Computed values

[r2SCAN+rVV10] AlMe3 adsorbed on α-quartz SiO2(0001) with 9.7 F per nm², adsorbed as the whole molecule, 0.70 per square nanometre (remark: at best metastable, as a reacted form is lower in r2SCAN+rVV10): deformation energy of the substrate = 0.05 eV, energy cost of distorting the adsorbate from its free geometry to its adsorbed geometry = 0.03 eV, interaction energy between the distorted adsorbate and distorted surface = -0.54 eV, nonlocal correlation contribution to the adsorption energy (dispersion) = -0.24 eV